Simulation summary

* alpha-Al2O3 (R-3c), Ru on Al's site, charge +1, spin 1, about C1 symmetry, nucleus: O with 3 Al at 1.85 to 2.00 Å and 1 Ru at 1.96 Å, 1.96 Å from the atom with the most spin: DFT-HSE06 net p spin on the atom (in its PAW sphere) 0.044 electrons
* monoclinic HfO2 (P21/c), Y on Hf's site next to interstitial Cu, charge +1, spin 1/2, about C1 symmetry, nucleus: O with 1 Cu at 1.91 Å and 3 Hf at 2.13 to 2.19 Å, 1.91 Å from the atom with the most spin: DFT-HSE06 net p spin on the atom (in its PAW sphere) 0.078 electrons